[r2SCAN+rVV10] Cl₆MgZn₂ (P3̄1m): mean atomic volume = 21.3 Å3/atom
[r2SCAN meta-GGA] Hf₁₂MgN₆S₁₂ (P3̄1m), without spin polarization: density = 8.23 g/cm3, atomization energy per atom = 6.34 eV atom⁻¹, Fermi-level density of states = 0.376 per eV per atom
[r2SCAN meta-GGA] CrN₃₃O₁₅Zr₃₁ (P1): formation energy per atom = -2.30 eV atom⁻¹
[HSE06 hybrid DFT] La₃Se₆Y (Ia3̄): calculated bandgap energy = 2.76 eV
[r2SCAN meta-GGA] Hf₂O₅Sn (P1̄): formation energy per atom = -3.07 eV atom⁻¹
[r2SCAN meta-GGA] ThMg2Ni9 (R-3m): calculated bandgap energy = 0.00 eV
[r2SCAN meta-GGA] BaSc2Te4 (P2/m): compression modulus = 35 GPa
[r2SCAN+rVV10] O₂Si (I222): magnetization M = 0.00 μB per atom
[G0W0 from r2SCAN] Ba3AlO3NH2 (Pnma): calculated G₀W₀ gap = 5.31 eV
[r2SCAN meta-GGA] FeLi₃N₂ (Ibam): formation energy E_f of the most favorable swap defect between two different elements = 1.15 eV
[r2SCAN+rVV10] TeTi (P6₃/mmc): shear modulus G = 49 GPa, modulus of elasticity in tension = 116 GPa
[r2SCAN meta-GGA] Nb4Os4SnSb3 (P-43m), (100) surface: γ_surf = 2.22 J/m^2
[HSE06 hybrid DFT] Br₂Cs₂F₄Te (P1̄): calculated bandgap energy = 4.04 eV
[r2SCAN meta-GGA] CsF₆V (R3̄): formation energy per atom = -3.08 eV atom⁻¹
[r2SCAN meta-GGA] C₄Ta₅ (001) (I4/mmm): γ_surf = 1.50 J/m^2
[r2SCAN meta-GGA] La5N4H (C2/m): mean atomic volume = 18.5 Å3/atom
[r2SCAN+rVV10] BiTbTe (001) (P4/nmm): γ_surf = 0.61 J/m^2
[r2SCAN meta-GGA] Ga₃InN₄ (100) (Pmn2₁): γ_surf = 1.78 J/m^2
[r2SCAN meta-GGA] NiRu (013) (Pmmn): vacuum work function = 4.81 eV
[r2SCAN meta-GGA] As₄BaRh₂Ru₂Sr (P4̄m2): mean atomic volume = 20.8 Å3/atom
[r2SCAN meta-GGA] BBrMg₂N₂ (P6̄m2): formation energy per atom = -1.18 eV atom⁻¹
[r2SCAN meta-GGA] K3IrO5 (P1) (remark: the crystal is unstable): decomposition energy per O₂ released = 1.33 eV per molecule
[r2SCAN meta-GGA] IrV₇ (114) (I4/mmm): γ_surf = 2.94 J/m^2
[r2SCAN meta-GGA] Te₂₀Tm₁₃ (P2/m): density = 7.03 g/cm3, decomposition energy ΔE_d (compound minus competing phases) = 23 meV atom⁻¹, Fermi-level density of states = 0.20 per eV per atom
[r2SCAN meta-GGA] Hf₄N₁₁ScTi₄ (C2/m), helium interstitial (Heᵢ): binding energy of a single interstitial He atom = -0.78 eV, excess volume of the cell with one added He atom over the pristine cell = 1.8 Å^3, change in total magnetic moment of the cell on adding one He atom = 0.00 μ_B
[r2SCAN meta-GGA] Ti3O (P-31c), (11-24) surface: γ_surf = 2.20 J/m^2
[HSE06 hybrid DFT] MoN₂ (P6̄m2): calculated minimum direct band gap = 1.76 eV
[r2SCAN+rVV10] Au₂MgPb₄Pt₄SnZr₄ (100) (I4̄): γ_surf = 1.49 J/m^2
[the study of doping limits (r2SCAN, against HSE06's band edges)] As₂O₅ (P2₁/c): n-type Fermi-level pinning position below the conduction band edge = -0.67 eV
[r2SCAN meta-GGA] Zr4Ru7As6 (Im-3m), (321) surface: γ_surf = 1.83 J/m^2
[r2SCAN meta-GGA] AgCu₄Hf (F4̄3m), neutral copper-site vacancy (VCu), Cu-rich chemical potentials: formation energy = 1.27 eV
[r2SCAN meta-GGA] Hg₂K₂Li₂S₈TlV (P222): formation energy per atom = -0.87 eV atom⁻¹